Computed values

1. B1 cadmium selenide, +2% biaxial strain in the (001) plane, other dimensions held: HSE12 (remark: doubtful) calculated E_gap 0.7 eV [expt.: unstrained CdSe (hexagonal (α)): band gap 1.7 eV (direct)]
2. Sc2Se in P6_3/mmc, no. 194: HSE06 hybrid DFT calculated E_gap 0.0 eV
3. SrTiV2O8 in P-3m1, on the lattice of SrHfV2O8: r2SCAN0 calculated E_gap 4.8 eV
4. AsSeBr in P2_1/m, no. 11: r2SCAN meta-GGA calculated E_gap 1.2 eV
5. ThCr2Si2-type GdIr2Si2, +2% biaxial strain in the (001) plane: LDA+U calculated E_gap 0.0 eV
6. molybdenum triboride (MoB3) in C2/m, no. 12: HSE06 hybrid DFT calculated E_gap 0.0 eV
7. Al2PAs in C2/m, no. 12: HSE06 hybrid DFT calculated E_gap 1.0 eV
8. Ge3Si7 in Imm2, no. 44: HSE06 hybrid DFT calculated E_gap 1.0 eV [expt.: Si0.70Ge0.30 (alloy, amorphous): optical gap 1.5 eV (film, hydrogenated (a-Si1-xGex:H))]